DFT results

gas-phase formation of TaClI$_4$ and HI from TaI$_5$ and HCl by protonolysis by transition-state theory with Eckart tunneling on ωB97M-V//ωB97X-D3(BJ) (remark: this method missed its lab check on rates) → common logarithm of the high-pressure limiting rate coefficient in cm³ molecule⁻¹ s⁻¹ at 100 °C -16.3, common logarithm of the high-pressure limiting rate coefficient in cm³ molecule⁻¹ s⁻¹ at 200 °C -15.6, common logarithm of the high-pressure limiting rate coefficient in cm³ molecule⁻¹ s⁻¹ at 300 °C -15.1, common logarithm of the high-pressure limiting rate coefficient in cm³ molecule⁻¹ s⁻¹ at 400 °C -14.8
gas-phase formation of SiCl$_3$NHC(CH$_3$)$_3$ and HCl from SiCl$_4$ and (CH$_3$)$_3$CNH$_2$ by protonolysis by transition-state theory with Eckart tunneling on PW6B95-D3(BJ)//ωB97X-D3(BJ) (remark: the same calculation in ωB97M-V missed its lab check on rates) → common logarithm of the high-pressure limiting rate coefficient in cm³ molecule⁻¹ s⁻¹ at 100 °C -22.8, common logarithm of the high-pressure limiting rate coefficient in cm³ molecule⁻¹ s⁻¹ at 200 °C -21.2, common logarithm of the high-pressure limiting rate coefficient in cm³ molecule⁻¹ s⁻¹ at 300 °C -20.2, common logarithm of the high-pressure limiting rate coefficient in cm³ molecule⁻¹ s⁻¹ at 400 °C -19.4